Simulation summary

Calculations on Pb<sub>3</sub>Se<sub>4</sub> (lead selenide) (C2/m, #12) with PET-OMAD-S (machine-learned potential) yield an arithmetic mean of the Voigt and Reuss shear moduli of 10.60 GPa, a Young's modulus (Voigt–Reuss–Hill average) of 28.48 GPa, a polycrystalline Poisson's ratio ν (Hill average) of 0.343, a longitudinal wave velocity of the polycrystalline aggregate of 2.428 km s⁻¹, a transverse wave speed c<sub>T</sub> in a polycrystalline solid of 1.187 km s⁻¹ and a θ<sub>D</sub> from the mean sound velocity of 128.4 K.
With DFT-PBEsol, we obtain for Sc<sub>2</sub>PAs (R-3m, #166) a ΔH<sub>f</sub> of -1.47 eV per atom.
Calculations on Ni<sub>5</sub>AuIn<sub>9</sub> intermetallic (P31m, #157) with BEEF-vdW (remark: doubtful: it includes the strain energy of another functional's geometry) yield a ΔH<sub>f</sub> of -0.09 eV per atom.
Calculations on MnPd3Cu4 (Immm) with DFT-PBEsol yield a DOS within ~0.2 eV of E<sub>F</sub> of 0.326 states/eV per atom, a spin polarization around the Fermi energy of -22.88 % and a maximum spin magnetic moment on a single atom of 3.784 μB.
Calculations on Ir<sub>3</sub>Pt<sub>4</sub>Cu intermetallic (P4/mmm, #123) with DFT-r2SCAN yield an elastic stiffness c33 of 367.0 GPa, an elastic stiffness c44 of 138.5 GPa, a polycrystalline Poisson's ratio ν (Hill average) of 0.326, a longitudinal wave velocity of the polycrystalline aggregate of 4.621 km s⁻¹, a transverse wave speed c<sub>T</sub> in a polycrystalline solid of 2.349 km s⁻¹ and a θ<sub>D</sub> from the mean sound velocity of 321.8 K.
With r2SCAN+rVV10, we obtain for C<sub>4</sub>H<sub>12</sub>Sb<sub>10</sub>S<sub>8</sub> (P-1, #2) (under 2 GPa) a conduction-band effective mass of 0.75 mₑ.
With HSE06@PBE, we obtain for SnGe2SeTe2 (Cm) (+1.5% uniaxial strain along [010]) a calculated lowest direct band-gap energy E<sub>dir</sub> of 0.734 eV.
Calculations on Ti<sub>2</sub>FeCo<sub>2</sub> intermetallic (Immm, #71) with DFT-PBEsol yield a DOS within ~0.2 eV of E<sub>F</sub> of 1.232 states/eV per atom, a spin polarization around the Fermi energy of -18.04 % and a maximum spin magnetic moment on a single atom of 1.464 μB.